Compound	Case	Method	Remark	Sole stable charge state q [e]
gallium nitride (GaN)	boron-oxygen pair (BGa–ON)	HSE	shallow levels aren't counted	1